We ran optPBE-vdW on LaYPtZn (space group Amm2) and found that its formation energy from the elements is -0.79 eV atom⁻¹.

We ran RPA@r2SCAN on NiAuSn<sub>2</sub> (space group P-3m1) and found that its formation energy from the elements is -0.22 eV atom⁻¹.

When KAlSeTe (space group I2<sub>1</sub>2<sub>1</sub>2<sub>1</sub>) is calculated with r²SCAN, the formation energy from the elements is -1.10 eV atom⁻¹.

We ran r²SCAN on SrMgIn2 (space group Fm-3m) and found that its formation energy from the elements is -0.36 eV atom⁻¹.

When MgZn<sub>3</sub>S<sub>4</sub> (space group Pm) is calculated with r2SCAN+D3(BJ)-ATM, the formation energy from the elements is -1.19 eV atom⁻¹.

When InGaAlSb3 (space group Cmc21) is calculated with vdW-DF3-opt2 (remark: doubtful: it includes the strain energy of another functional's geometry), the formation energy from the elements is -0.11 eV atom⁻¹.

We ran r²SCAN on Li<sub>3</sub>Ga<sub>3</sub>SSe<sub>5</sub> (space group Cm) (remark: doubtful: it includes the strain energy of another functional's geometry) and found that its formation energy from the elements is -0.77 eV atom⁻¹.

When LiSnBi (space group R-3m) is calculated with r²SCAN, the formation energy from the elements is -0.20 eV atom⁻¹.

When YAgSeS (space group P3m1) (3/3 superlattice) is calculated with PET-OMAD-S (machine-learned potential), the formation energy from the elements is -1.28 eV atom⁻¹.

We ran r²SCAN on Mg2Hf2Pd (space group I4/mmm) and found that its formation energy from the elements is -0.14 eV atom⁻¹.

When SrCuO<sub>6</sub>I (space group P312) is calculated with AM05 (remark: doubtful), the formation energy from the elements is -1.00 eV atom⁻¹.

When Ba<sub>2</sub>ZrTaO<sub>6</sub> (space group Fm-3m) is calculated with SevenNet-0 (machine-learned potential), the formation energy from the elements is -3.09 eV atom⁻¹.

When ZrPbO4 (space group Cmmm) is calculated with r²SCAN, the formation energy from the elements is -2.36 eV atom⁻¹.

When In4TeSeS2 (space group Cm) is calculated with HSE06+D3(BJ), the formation energy from the elements is -0.57 eV atom⁻¹.

Experiment gives V3Si (A15, Pm-3n) a formation enthalpy of -37 kcal/mol (298 K). We ran HSE on trivanadium silicide (space group P4/mmm) and found that its formation energy from the elements is -0.42 eV atom⁻¹.

We ran GGA-PBEsol on Cd<sub>3</sub>Hg<sub>3</sub>Se<sub>2</sub>S<sub>4</sub> (space group Cm) and found that its formation energy from the elements is -0.40 eV atom⁻¹.

When YSc<sub>2</sub>GaO (space group P4/mmm) is calculated with r2SCAN+rVV10, the formation energy from the elements is -1.64 eV atom⁻¹.

We ran PET-MAD-S 1.6 (machine-learned potential) on Ag2RaSiS4 (space group I-42m) and found that its formation energy from the elements is -1.07 eV atom⁻¹.

When K<sub>2</sub>AuH (space group R-3m) is calculated with HSE, the formation energy from the elements is -0.17 eV atom⁻¹.

When Ag<sub>8</sub>CuNi (space group Cmmm) is calculated with r2SCAN-L (remark: doubtful: it includes the strain energy of another functional's geometry), the formation energy from the elements is 0.10 eV atom⁻¹.

We ran r²SCAN on ZrTiO<sub>2</sub> (space group P321) and found that its formation energy from the elements is -2.82 eV atom⁻¹.

We ran BLYP on InGa3Al2Sb6 (space group P3m1) and found that its formation energy from the elements is -0.26 eV atom⁻¹.

When CdZn<sub>2</sub>SeTe<sub>2</sub> (space group P3m1) is calculated with TM, the formation energy from the elements is -0.37 eV atom⁻¹.

We ran BEEF-vdW on CdSnZn<sub>2</sub>Te<sub>4</sub> (space group I-4) and found that its formation energy from the elements is -0.33 eV atom⁻¹.